First-principles data

BN (F-43m), C on N's site next to C on N's site, charge +1, spin 1/2, about C2v symmetry, nucleus: B with 3 N at 1.51 to 1.53 Å, 1.93 Å from the atom with the most spin, mean of 2 alike; HSE; nuclear quadrupole coupling constant of ¹¹B 2.55 MHz; asymmetry parameter of the electric-field-gradient (EFG) tensor 0.10; N↑ − N↓ in the atom's Voronoi cell 0.040 electrons; s-projected spin magnetization within the atom's PAW sphere 0.001 electrons; p-projected spin magnetization within the atom's PAW sphere 0.023 electrons